First-principles data

Within DD-r2SCAN, N_Te in zinc-blende ZnTe (in its lowest form at each charge) (remark: not checked against measurements) is found to have an isotropic principal value of the elastic dipole (positive if it expands the crystal) (charge -1, Fermi level at the valence band top) of -15.4 eV.
The reaction ScI* + F* + HI(g) → ScI2* + HF(g) at a top Sc atom (originally bonded to 5 F) on ScF3(100) at its fivefold site (1.62 nm² cell) was studied in RPBE//r2SCAN+rVV10 (remark: not checked against measurements; a state may be metastable; includes a rearrangement of the surface), where its reaction energy of the ligand's uptake equals 0.84 eV.